r2SCAN+rVV10 gives amorphous Zn50In39Sn11 oxide (remark: a learned potential made the glass) a clamped-ion relative permittivity of 4.40 and a total static dielectric constant of 14.0. r2SCAN+rVV10 predicts that amorphous Ge₂₅As₄₀Se₃₅ (remark: a learned potential made the glass) has a clamped-ion relative permittivity of 11.1 and a total static dielectric constant of 16.1.